Calculated properties

We ran RPBE on r2SCAN+rVV10 geometries on single Cu atom on freestanding 1H-MoSe₂ monolayer with an Se divacancy formed by removing the top and bottom Se atoms of one column (remark: the same calculation in r2SCAN+rVV10 missed its lab check) and found that its binding energy at the most stable site, relative to the free atom (positive = bound) is 2.06 eV, its ETS (through-sheet penetration, free atom = 0) is 0.30 eV, its energy at the most stable site relative to an adatom on the pristine sheet is -1.39 eV and its ΔETS for passing through the sheet (ref. adatom on pristine sheet) is 0.98 eV.
When lone Mo atom on a substrate-free h-BN monolayer having a single vacancy at an N site is calculated with rev-vdW-DF2 on r2SCAN+rVV10 geometries (remark: the same calculation in r2SCAN+rVV10 missed its lab check), the binding energy at the most stable site, relative to the free atom (positive = bound) is 4.06 eV, the ETS (through-sheet penetration, free atom = 0) is -1.10 eV, the energy at the most stable site relative to an adatom on the pristine sheet is -3.80 eV and the ΔETS for passing through the sheet (ref. adatom on pristine sheet) is -0.85 eV.
When a single Sb atom adsorbed on unsupported monolayer h-BN with an O-substituted B vacancy (3 rim sites occupied by O) is calculated with HSE06+rVV10 on r2SCAN+rVV10 geometries (remark: the same calculation in r2SCAN+rVV10 missed its lab check), the binding energy at the most stable site, relative to the free atom (positive = bound) is 0.19 eV, the ETS (through-sheet penetration, free atom = 0) is 5.13 eV, the energy at the most stable site relative to an adatom on the pristine sheet is -0.02 eV and the ΔETS for passing through the sheet (ref. adatom on pristine sheet) is 5.31 eV.
When one Cd atom on free-standing monolayer h-BN with a four-atom hole (one N and its three neighbours) is calculated with HSE06+rVV10 on r2SCAN+rVV10 geometries (remark: the same calculation in r2SCAN+rVV10 missed its lab check), the binding energy at the most stable site, relative to the free atom (positive = bound) is 3.78 eV and the energy at the most stable site relative to an adatom on the pristine sheet is -3.61 eV.
We ran r2SCAN+rVV10 on rev-vdW-DF2 geometries on single Zn atom on freestanding 1H-NbS₂ monolayer with an S divacancy formed by removing the top and bottom S atoms of one column (remark: this method missed its lab check; noisy, as this method makes the sheet falsely magnetic) and found that its binding energy at the most stable site, relative to the free atom (positive = bound) is 1.86 eV, its ETS (through-sheet penetration, free atom = 0) is -0.09 eV, its energy at the most stable site relative to an adatom on the pristine sheet is -0.63 eV and its ΔETS for passing through the sheet (ref. adatom on pristine sheet) is 1.14 eV.
We ran HSE06+rVV10 on r2SCAN+rVV10 geometries on single Hf atom on free-standing monolayer 1H-WS₂ with a single W vacancy (remark: the same calculation in r2SCAN+rVV10 missed its lab check) and found that its binding energy at the most stable site, relative to the free atom (positive = bound) is 14.81 eV and its energy at the most stable site relative to an adatom on the pristine sheet is -12.82 eV.
When the B_i-N_i defect pair in Cu in Fm3̄m (108-site cell, pair separation 4.35 Å, no common host neighbours, B with 6 and N with 6 Cu neighbours) is calculated with RPBE on rescaled r2SCAN geometries (remark: not checked against measurements; the lone B has another site of nearly the same energy; may not be converged with the k-mesh), the pair binding energy (positive when binding is favorable) is 0.025 eV.
When the Al_Mo-N_i pair in Mo in Im3̄m (separated by 1.83 Å, 4 host atoms adjacent to both, 5 Mo around N, 108-site supercell) is calculated with r²SCAN (remark: not checked against measurements; the interaction reaches far, so further shells and periodic images may matter), the pair binding energy (positive when binding is favorable) is 0.723 eV.
When one Ca atom on free-standing pristine monolayer 1T-HfSe2 is calculated with RPBE on r2SCAN+rVV10 geometries (remark: the same calculation in r2SCAN+rVV10 missed its lab check; may not be converged), the binding energy at the most stable site, relative to the free atom (positive = bound) is 2.76 eV and the ETS (through-sheet penetration, free atom = 0) is 1.18 eV.
We ran RPBE on rev-vdW-DF2 geometries on one manganese atom on an unsupported 1H-phase NbS₂ monolayer with one sulfur vacancy on the upper side (remark: the same calculation in r2SCAN+rVV10 missed its lab check) and found that its binding energy at the most stable site, relative to the free atom (positive = bound) is 2.96 eV, its ETS (through-sheet penetration, free atom = 0) is -0.94 eV, its energy at the most stable site relative to an adatom on the pristine sheet is 0.43 eV and its ΔETS for passing through the sheet (ref. adatom on pristine sheet) is 2.45 eV.
When single In atom on free-standing monolayer 1H-MoTe₂ with a single Mo vacancy is calculated with rev-vdW-DF2 on r2SCAN+rVV10 geometries (remark: the same calculation in r2SCAN+rVV10 missed its lab check), the binding energy at the most stable site, relative to the free atom (positive = bound) is 3.06 eV, the ETS (through-sheet penetration, free atom = 0) is -1.72 eV, the energy at the most stable site relative to an adatom on the pristine sheet is -1.90 eV and the ΔETS for passing through the sheet (ref. adatom on pristine sheet) is -0.56 eV.
We ran HSE06+rVV10 on r2SCAN+rVV10 geometries on one Sb atom on a perfect, vacancy-free 1T-PtS₂ ML sheet (freestanding) (remark: the same calculation in r2SCAN+rVV10 missed its lab check; may not be converged) and found that its binding energy at the most stable site, relative to the free atom (positive = bound) is 1.09 eV and its ETS (through-sheet penetration, free atom = 0) is 1.97 eV.
We ran rev-vdW-DF2 on r2SCAN+rVV10 geometries on one Ru atom on free-standing monolayer 1T-HfS2 with one S vacancy in the upper face (remark: the same calculation in r2SCAN+rVV10 missed its lab check; may not be converged) and found that its binding energy at the most stable site, relative to the free atom (positive = bound) is 5.85 eV, its ETS (through-sheet penetration, free atom = 0) is -3.93 eV, its energy at the most stable site relative to an adatom on the pristine sheet is -0.89 eV and its ΔETS for passing through the sheet (ref. adatom on pristine sheet) is 1.03 eV.
We ran HSE06+rVV10 on r2SCAN+rVV10 geometries on single Bi atom on freestanding 1T-TiS₂ monolayer with two S vacancies at nearest sites on opposite faces (remark: the same calculation in r2SCAN+rVV10 missed its lab check; the empty opening is metastable) and found that its binding energy at the most stable site, relative to the free atom (positive = bound) is 2.15 eV, its ETS (through-sheet penetration, free atom = 0) is -0.97 eV, its energy at the most stable site relative to an adatom on the pristine sheet is -1.10 eV and its ΔETS for passing through the sheet (ref. adatom on pristine sheet) is 0.08 eV.
When single zirconium adatom on suspended monolayer WS₂ (1H polytype) without defects is calculated with rev-vdW-DF2 on r2SCAN+rVV10 geometries (remark: the same calculation in r2SCAN+rVV10 missed its lab check), the binding energy at the most stable site, relative to the free atom (positive = bound) is 2.50 eV and the ETS (through-sheet penetration, free atom = 0) is 0.98 eV.
We ran RPBE on r2SCAN+rVV10 geometries on one molybdenum atom on an unsupported 1H-phase MoS₂ monolayer with one sulfur vacancy on the upper side (remark: the same calculation in r2SCAN+rVV10 missed its lab check) and found that its binding energy at the most stable site, relative to the free atom (positive = bound) is 3.15 eV, its ETS (through-sheet penetration, free atom = 0) is 0.50 eV, its energy at the most stable site relative to an adatom on the pristine sheet is -2.33 eV and its ΔETS for passing through the sheet (ref. adatom on pristine sheet) is 1.32 eV.
When single hafnium adatom on suspended monolayer MoS₂ (1H polytype) without defects is calculated with rev-vdW-DF2 on r2SCAN+rVV10 geometries (remark: the same calculation in r2SCAN+rVV10 missed its lab check; a lower state that displaces an atom of the sheet isn't counted), the binding energy at the most stable site, relative to the free atom (positive = bound) is 2.79 eV.
We ran r2SCAN+rVV10 on one Li atom on free-standing graphene with a six-atom hole (one ring) whose 6 rim atoms are replaced by O (remark: this method missed its lab check) and found that its binding energy at the most stable site, relative to the free atom (positive = bound) is 1.96 eV, its E_f at the lowest-energy site (μ_Li = bulk Li) is -0.34 eV and its energy at the most stable site relative to an adatom on the pristine sheet is -0.58 eV.
When single bismuth adatom on suspended monolayer WSe₂ (1H polytype) without defects is calculated with rev-vdW-DF2 on r2SCAN+rVV10 geometries (remark: the same calculation in r2SCAN+rVV10 missed its lab check), the binding energy at the most stable site, relative to the free atom (positive = bound) is 0.33 eV and the ETS (through-sheet penetration, free atom = 0) is 5.96 eV.
We ran RPBE on r2SCAN+rVV10 geometries on one Mg atom on an ideal, vacancy-free InSe ML membrane (freestanding) (remark: the same calculation in r2SCAN+rVV10 missed its lab check) and found that its binding energy at the most stable site, relative to the free atom (positive = bound) is 0.18 eV.
When Cs/1H-MoS₂ free-standing monolayer with two adjacent top-face S monovacancies (one Cs atom) is calculated with RPBE on r2SCAN+rVV10 geometries (remark: the same calculation in r2SCAN+rVV10 missed its lab check), the binding energy at the most stable site, relative to the free atom (positive = bound) is 2.46 eV, the ETS (through-sheet penetration, free atom = 0) is 9.67 eV, the energy at the most stable site relative to an adatom on the pristine sheet is -1.08 eV and the ΔETS for passing through the sheet (ref. adatom on pristine sheet) is 11.05 eV.
We ran rev-vdW-DF2 on r2SCAN+rVV10 geometries on one Ti atom on free-standing monolayer 1H-MoSe2 with two neighbouring empty Se columns (remark: the same calculation in r2SCAN+rVV10 missed its lab check) and found that its binding energy at the most stable site, relative to the free atom (positive = bound) is 5.79 eV, its ETS (through-sheet penetration, free atom = 0) is -4.98 eV, its energy at the most stable site relative to an adatom on the pristine sheet is -3.62 eV and its ΔETS for passing through the sheet (ref. adatom on pristine sheet) is -2.81 eV.
We ran HSE06+rVV10 on r2SCAN+rVV10 geometries on one Bi atom on free-standing graphene with a six-atom hole (one ring) whose 6 rim atoms are replaced by N (remark: the same calculation in r2SCAN+rVV10 missed its lab check) and found that its binding energy at the most stable site, relative to the free atom (positive = bound) is 3.84 eV and its energy at the most stable site relative to an adatom on the pristine sheet is -3.65 eV.
We ran HSE06+rVV10 on r2SCAN+rVV10 geometries on single Mo atom on freestanding pristine graphene (remark: the same calculation in r2SCAN+rVV10 missed its lab check) and found that its binding energy at the most stable site, relative to the free atom (positive = bound) is 0.27 eV and its ETS (through-sheet penetration, free atom = 0) is 7.46 eV.
When one Ti atom on free-standing pristine monolayer MoS₂ in the 1H phase, under 6% biaxial tension is calculated with RPBE on r2SCAN+rVV10 geometries (remark: the same calculation in r2SCAN+rVV10 missed its lab check), the binding energy at the most stable site, relative to the free atom (positive = bound) is 3.67 eV.
We ran RPBE on r2SCAN+rVV10 geometries on Ta (single atom) / free-standing 1L h-BN with divacancy (remark: the same calculation in r2SCAN+rVV10 missed its lab check) and found that its binding energy at the most stable site, relative to the free atom (positive = bound) is 9.30 eV, its ETS (through-sheet penetration, free atom = 0) is -8.28 eV, its energy at the most stable site relative to an adatom on the pristine sheet is -9.20 eV and its ΔETS for passing through the sheet (ref. adatom on pristine sheet) is -8.18 eV.
When an isolated Nb atom on suspended single-layer h-BN containing a hexavacancy whose 6 edge atoms are each passivated by one H is calculated with rev-vdW-DF2 on r2SCAN+rVV10 geometries (remark: the same calculation in r2SCAN+rVV10 missed its lab check), the binding energy at the most stable site, relative to the free atom (positive = bound) is 1.62 eV, the ETS (through-sheet penetration, free atom = 0) is -1.13 eV, the energy at the most stable site relative to an adatom on the pristine sheet is -0.59 eV and the ΔETS for passing through the sheet (ref. adatom on pristine sheet) is -0.10 eV.
We ran HSE06+rVV10 on r2SCAN+rVV10 geometries on Hf single atom + V_S(top) in free-standing 1T-HfS₂ monolayer (remark: the same calculation in r2SCAN+rVV10 missed its lab check; a site away from the opening is lower) and found that its binding energy at the most stable site, relative to the free atom (positive = bound) is 5.52 eV and its energy at the most stable site relative to an adatom on the pristine sheet is -0.85 eV.
When one Ir atom on free-standing pristine monolayer 1H-MoS2, at 2% biaxial tension is calculated with HSE06+rVV10 on r2SCAN+rVV10 geometries (remark: the same calculation in r2SCAN+rVV10 missed its lab check), the binding energy at the most stable site, relative to the free atom (positive = bound) is 3.15 eV and the ETS (through-sheet penetration, free atom = 0) is -1.52 eV.
When one palladium atom on an unsupported 1H-phase MoTe₂ monolayer with one tellurium vacancy on the upper side is calculated with HSE06+rVV10 on r2SCAN+rVV10 geometries (remark: the same calculation in r2SCAN+rVV10 missed its lab check), the binding energy at the most stable site, relative to the free atom (positive = bound) is 4.35 eV, the ETS (through-sheet penetration, free atom = 0) is -0.97 eV, the energy at the most stable site relative to an adatom on the pristine sheet is -1.84 eV and the ΔETS for passing through the sheet (ref. adatom on pristine sheet) is 1.54 eV.
We ran HSE06+rVV10 on r2SCAN+rVV10 geometries on one Al atom on free-standing pristine monolayer 1H-MoTe2 (remark: the same calculation in r2SCAN+rVV10 missed its lab check) and found that its binding energy at the most stable site, relative to the free atom (positive = bound) is 2.56 eV and its ETS (through-sheet penetration, free atom = 0) is -0.11 eV.
When single Na atom on free-standing graphene with a C monovacancy is calculated with RPBE on r2SCAN+rVV10 geometries (remark: the same calculation in r2SCAN+rVV10 missed its lab check), the binding energy at the most stable site, relative to the free atom (positive = bound) is 1.87 eV, the ETS (through-sheet penetration, free atom = 0) is 3.92 eV, the energy at the most stable site relative to an adatom on the pristine sheet is -1.43 eV and the ΔETS for passing through the sheet (ref. adatom on pristine sheet) is 4.36 eV.